{"compound": "AlCu7", "space_group": "Fm-3m", "method": "HSE06", "density of states within about 0.4 eV of the Fermi level [states/eV per atom]": 0.214}
{"compound": "FeIrV6", "space_group": "Pm-3", "system": "Al_Fe, 1 in every 4 substituted", "method": "HSE06", "density of states within about 0.4 eV of the Fermi level [states/eV per atom]": 0.513}
{"compound": "Be12W", "space_group": "I4/mmm", "system": "neutral V_W, calculated in a cell of 52 atoms", "method": "revTPSS", "density of states within about 0.4 eV of the Fermi level [states/eV per atom]": 0.168}
{"compound": "Ag5Cu", "space_group": "P-3m1", "method": "r²SCAN+rVV10", "density of states within about 0.4 eV of the Fermi level [states/eV per atom]": 0.239}
{"compound": "ordered NbAs0.375P0.625", "space_group": "Cmm2", "system": "neutral V_Nb (site 3 of 5), calculated in a cell of 32 atoms", "method": "r2SCAN", "density of states within about 0.4 eV of the Fermi level [states/eV per atom]": 0.402}
{"compound": "Ir3Ru", "space_group": "P6_3/mmc", "system": "Co_Ir, 1 in every 18 substituted", "method": "HSE06", "density of states within about 0.4 eV of the Fermi level [states/eV per atom]": 0.772, "spin polarisation near the Fermi level [%]": 4.58, "net spin moment of the cell [μB]": 4.648, "largest spin moment on one atom [μB]": 2.454}
{"compound": "La4Si5Zn3", "space_group": "P-6m2", "method": "PBEsol", "density of states within about 0.4 eV of the Fermi level [states/eV per atom]": 0.475}
{"compound": "MgMn2Te4", "space_group": "I41/amd", "system": "neutral Mg vacancy, 28-atom cell", "method": "PBEsol", "density of states within about 0.4 eV of the Fermi level [states/eV per atom]": 0.576, "spin polarisation near the Fermi level [%]": 27.67, "net spin moment of the cell [μB]": 29.85, "largest spin moment on one atom [μB]": 3.824}
{"compound": "Ca2GaP3Pd7", "space_group": "I-4m2", "system": "neutral V_Pd (site 3 of 4), calculated in a cell of 26 atoms", "method": "PBEsol", "density of states within about 0.4 eV of the Fermi level [states/eV per atom]": 0.394}
{"compound": "LaPo4Y3", "space_group": "Pm-3m", "method": "LDA+SOC", "density of states within about 0.4 eV of the Fermi level [states/eV per atom]": 0.748}
{"compound": "Co2NiW", "space_group": "P4/mmm", "system": "Fe_Ni, 1 in every 8 substituted", "method": "HISS", "remark": "doubtful: the average over energy may be far from the value at the Fermi level itself, and can even change the other way", "density of states within about 0.4 eV of the Fermi level [states/eV per atom]": 0.359}
{"compound": "SrCu2O3", "space_group": "Cmmm", "method": "vdW-DF3-opt1", "density of states within about 0.4 eV of the Fermi level [states/eV per atom]": 0.303}
{"compound": "Cu3Sn", "space_group": "P6_3/mmc", "system": "Au_Sn, 16.7% Au doping", "method": "HSEsol", "density of states within about 0.4 eV of the Fermi level [states/eV per atom]": 0.225}
{"compound": "PtW", "space_group": "Amm2", "system": "Ir_Pt (next to 4 Pt and 8 W), 1 in every 18 substituted", "method": "LDA", "density of states within about 0.4 eV of the Fermi level [states/eV per atom]": 0.612}
{"compound": "RhPd3Te6", "space_group": "R3", "system": "Se substituting for Te (site 2 of 2), 1 in 18", "method": "HSE06", "density of states within about 0.4 eV of the Fermi level [states/eV per atom]": 0.438}
{"compound": "Sr3Ru4Sn4", "space_group": "I-42m", "method": "r²SCAN+SOC", "density of states within about 0.4 eV of the Fermi level [states/eV per atom]": 0.656}